DFT results

## single Al adatom on a free monolayer of MoS2, with one top S in 16 missing, unreacted with the surface
r2SCAN+rVV10 results
remark: this method missed its lab check
energy released on adsorbing a free atom from vacuum (positive if exothermic): 2.98 eV

## Ag monomer on the bare TiN(111) surface with Ti termination, unreacted with the surface
RPBE results
remark: the same calculation in r2SCAN+rVV10 missed its lab check; the program warned about an electronic state; the slab's magnetism may be an artefact
energy released on adsorbing a free atom from vacuum (positive if exothermic): 2.50 eV

## one Cu adatom on F/Si(100)-(2×1) with F–Si–Si–F dimers, with any surface reaction taken into account
r2SCAN+rVV10 results
remark: this method missed its lab check; an atom lies within the surface; it reacts with the surface, and a lower structure may well be missing
energy released on adsorbing a free atom from vacuum (positive if exothermic): 2.39 eV

## single W adatom on β-Si3N4(0001) with 6.0 Si-H and 6.0 NH per nm², with any surface reaction taken into account
rev-vdW-DF2 results
remark: the same calculation in r2SCAN+rVV10 missed its lab check; it reacts with the surface, and a lower structure may well be missing
energy released on adsorbing a free atom from vacuum (positive if exothermic): 3.27 eV

## isolated Pt adatom on graphene, unreacted with the surface
DFT-PBEsol results
remark: the same calculation in r2SCAN+rVV10 missed its lab check; the program warned about an electronic state
energy released on adsorbing a free atom from vacuum (positive if exothermic): 2.11 eV

## a single Co adatom on bare cubic TaN(100), distorted, unreacted with the surface
DFT-PBEsol results
remark: the same calculation in r2SCAN+rVV10 missed its lab check; a soft, vacancy-free slab, unlike the real crystal
energy released on adsorbing a free atom from vacuum (positive if exothermic): 3.90 eV

## lone Cu ad-atom directly on GaAs(110), with no layer in between, unreacted with the surface
DFT-PBEsol results
remark: the same calculation in r2SCAN+rVV10 missed its lab check
energy released on adsorbing a free atom from vacuum (positive if exothermic): 2.50 eV

## adsorbed Ru monomer on the clean (001) surface of beta-Mo2N, unreacted with the surface
r2SCAN+rVV10 results
remark: this method missed its lab check; rests on an intact structure that is metastable against reacting with the surface; the slab's magnetism may be an artefact
energy released on adsorbing a free atom from vacuum (positive if exothermic): 5.05 eV

## one W atom adsorbed on the bare (0001) surface of α-Al2O3, unreacted with the surface
r2SCAN+rVV10 results
remark: this method missed its lab check
energy released on adsorbing a free atom from vacuum (positive if exothermic): 2.24 eV

## single Al adatom on α-cristobalite SiO2(101) with 4.9 F per nm², unreacted with the surface
DFT-PBEsol results
remark: the same calculation in r2SCAN+rVV10 missed its lab check
energy released on adsorbing a free atom from vacuum (positive if exothermic): 0.16 eV

## single Ru adatom on bare Si0.5Ge0.5(100), with buckled dimers (p(2×2)), with any surface reaction taken into account
r2SCAN+rVV10 results
remark: this method missed its lab check; it reacts with the surface, and a lower structure may well be missing
energy released on adsorbing a free atom from vacuum (positive if exothermic): 4.83 eV

## single Co atom adsorbed on the bare (001) surface of W2N in the tetragonal β-Mo2N structure, with any surface reaction taken into account
r2SCAN+rVV10 results
remark: this method missed its lab check; it reacts with the surface, and a lower structure may well be missing; the slab's magnetism may be an artefact; the surface is metastable, as it has a lower form
energy released on adsorbing a free atom from vacuum (positive if exothermic): 5.05 eV

## lone Ag ad-atom directly on GaN(10-10), with no layer in between, unreacted with the surface
DFT-PBEsol results
remark: the same calculation in r2SCAN+rVV10 missed its lab check
energy released on adsorbing a free atom from vacuum (positive if exothermic): 1.55 eV

## lone Ru ad-atom directly on NiAl(110), with no layer in between, unreacted with the surface
r2SCAN+rVV10 results
remark: this method missed its lab check
energy released on adsorbing a free atom from vacuum (positive if exothermic): 4.54 eV

## single Cu adatom on monolayer h-BN, unreacted with the surface
HSE06+D3(BJ)//r2SCAN+rVV10 results
remark: the same calculation in r2SCAN+rVV10 missed its lab check
energy released on adsorbing a free atom from vacuum (positive if exothermic): 0.24 eV